Formula  Symmetry  Case  Theory  Remark  Result
Bi2O2Se(103) (I4/mmm)/ThO2(110) (Fm-3m)  -  -  r²SCAN+rVV10 with HSE06 band edges  -  CBM of Bi2O2Se relative to ThO2 -3.60 eV
amorphous Al0.9Si0.1O1.55 on monolayer MoS2  -  -  r²SCAN with hybrid band edges  a learned potential made the glass; this method failed its lab check  CBM of Al0.9Si0.1O1.55 relative to MoS2 2.023 eV
YMn3Ni2  Amm2, orthorhombic  -  r2SCAN  -  average Bader charge of Y 1.68 e; average Bader charge of Mn 0.05 e; average Bader charge of Ni -0.91 e
Ru2IrGa4  I4/mmm  -  r2SCAN  -  magnitude of CQ(Ir) 327 MHz; highest nuclear quadrupole resonance frequency of iridium 163 MHz
pyrochlore Y2Ge2O7  -  substitutional gadolinium impurity at the yttrium site (Gd_Y), defect formation energy minimized over growth conditions  r²SCAN with HSE06 band edges  -  E_form (EF at midgap) 0.11 eV
Cs5AuBi2  R-3m, rhombohedral  -  r²SCAN+rVV10  -  Au-site Vzz -43.8 ×10²¹ V/m²; Au-site field-gradient asymmetry parameter 0.00; magnitude of CQ(Au) 580 MHz; highest nuclear quadrupole resonance frequency of gold 290 MHz
Y3Sc2Ga3O12  Ia-3d, cubic  300 K  r2SCAN  -  cubic-to-harmonic force ratio in percent at classical thermal displacements 15; 100 × τ_4ph⁻¹/τ_total⁻¹ for heat-carrying modes 4; percentage of κ_lat carried by phonon coherences 16
Ti2IrPt  Cmmm, orthorhombic  -  r2SCAN  -  magnitude of CQ(Ir) 229 MHz; highest nuclear quadrupole resonance frequency of iridium 115 MHz; Pt-site Vzz -9.54 ×10²¹ V/m²; Pt-site field-gradient asymmetry parameter 0.88